{"compound": "titanium nitride (001)/dimolybdenum carbide (111) interface", "method": "r2SCAN+rVV10", "work of separation [J/m^2]": 2.86, "W_ad (capped at 2γ_metal) [J/m^2]": 2.86, "Young contact angle θ_Y [degrees]": 53, "interlayer distance at the interface [angstrom]": 1.72}